First-principles data

Calculations on C replacing Al (C_Al) in α-Al2O3 (R-3c, rhombohedral) (net spin 0 μB at charge -1 and 1 μB at charge -2, in a metastable form at charge -1) with DFT (r2SCAN) (remark: it has rearranged away from the named sites; one charge is never the lowest (negative U); one vibration describes it poorly; such values missed their lab check) yield a dimensionless Huang–Rhys coupling constant S for the defect relaxing in charge state -1 from its charge -2 geometry of 25, an effective phonon energy at charge -1, -1/-2 configuration coordinate of 82 meV, a dimensionless Huang–Rhys coupling constant S for the defect relaxing in charge state -2 from its charge -1 geometry of 27, an effective phonon energy at charge -2, -1/-2 configuration coordinate of 82 meV and a PL FWHM (0 K, hole capture, initial charge -2) of 0.56 eV.
With hybrid DFT (HSE06), we obtain for Se replacing O (Se_O) in wurtzite ZnO (net spin 0 μB at charge +2 and 1 μB at charge +1) (remark: one vibration describes it poorly; from an extrapolated curve; such values missed their lab check) a dimensionless Huang–Rhys coupling constant S for the defect relaxing in charge state +2 from its charge +1 geometry of 29 and a dimensionless Huang–Rhys coupling constant S for the defect relaxing in charge state +1 from its charge +2 geometry of 78.